- tetragonal In2AlSb3 (space group I-4m2): r²SCAN+rVV10 mean In Bader volume 27.0 Å^3, mean Al Bader volume 10.9 Å^3, mean Sb Bader volume 43.7 Å^3
- monoclinic selenium disulfide (SeS2) (space group C2): r²SCAN+rVV10 bulk modulus K 18 GPa